InGaZnO4 (amorphous, low density, 5.53 g/cm³), O atom (bonded to 1 Ga and 3 Zn; 3.51 Å from the defect) at an O vacancy holding one H (charge -1; as H on metal; the missing O was bonded to 1 In, 1 Ga and 1 Zn; nearest metals Ga at 1.8 Å, Zn at 1.9 Å, In at 2.6 Å, Ga at 2.8 Å and Ga at 3.4 Å) | HSE06 on r²SCAN geometries (remark: such values missed their lab check; a learned potential made the glass; metals trap two of the electrons, and in HSE06 such forms are almost never as stable as charge +1) | ¹⁷O quadrupole coupling C_Q (eQV_zz/h) -4.34 MHz